Calculated properties

Calculations on substitutional Pt on the Si site in CsCl-type RuSi (space group Pm-3m, no. 221) (substituted fraction x = 1/16) with rMS-RPBEl yield a density of states within about 0.4 eV of the Fermi energy of 0.235 states/eV per atom.

With MS-B86bl, we obtain for Zr4CO (space group P2/m) a density of states within about 0.4 eV of the Fermi energy of 0.759 states/eV per atom.

Calculations on Ag substituting for Au in ZrPd9Au2 (space group P4/mmm) (1 in 4) with DFT-HSE06 yield a density of states within about 0.4 eV of the Fermi energy of 0.520 states/eV per atom.

Calculations on a neutral La self-interstitial in ZnLa2O2 (space group I4/mmm, no. 139) (supercell size: 25 atoms) with SOGGA11 yield a density of states within about 0.4 eV of the Fermi energy of 0.548 states/eV per atom.

With DFT-HSE06, we obtain for Sc substituting for Y in YPtCuGa2 (space group P4/nmm) (1 in 6) a density of states within about 0.4 eV of the Fermi energy of 0.429 states/eV per atom.

With SOGGA, we obtain for CoPd3Zn4 (space group P4/mmm) a density of states within about 0.4 eV of the Fermi energy of 0.443 states/eV per atom.

Calculations on a neutral Sn-on-Zr antisite (6-fold site) in Zr10NiSnSb4 (space group C2) (32-atom cell) with DFT-HSE06 yield a density of states within about 0.4 eV of the Fermi energy of 0.593 states/eV per atom.

With DFT-HSE06, we obtain for Rh3CoMg2Ca4 (space group C2, no. 5) a density of states within about 0.4 eV of the Fermi energy of 0.356 states/eV per atom, a spin polarization ratio near the Fermi energy of -2.01 % and a highest spin moment of any atom of 2.019 μB.